First-principles data

Calculations on the reaction Ru(EtCp)(dmpd)* → Ru(CH3C(CH)CHC(CH2)CH3)(EtCp)* + H* on Ru(0001) precovered with 5.0 H per nm² (1.59 nm² cell, dmpd: 2,4-dimethylpentadienyl) with RPBE//rev-vdW-DF2 (remark: the search may have missed a lower arrangement of the layer; any barrier to entering the layer is left out) yield a transition-state energy relative to the gas-phase reactant of 1.85 eV. With RPBE//rev-vdW-DF2, we obtain for the dissociation of adsorbed HCOOH into adsorbed COOH and H on O-precovered Mo(110) (6.2 O atoms per nm²) (surface cell area 1.12 nm²) (remark: the barrier may be too high, as the path starts above the reactants' lowest state; the layer rearranges into a higher form than its reference, and a lower one may exist; any barrier to entering the layer is left out) a transition-state energy relative to the gas-phase reactant of 0.17 eV.